compound, theory, remark, "Φ_m,eff [eV]"
amorphous HfO2 with a HfTi overlayer, r2SCAN, a learned potential made the glass; this method failed a lab check: effective work function on HfO₂, 3.56